orthorhombic Au3Sb2 (010) surface [Ibam, orthorhombic], 17.0 Å film by LDA => electronic density of states near the Fermi level (within about 0.2 eV) 0.422 states/eV per atom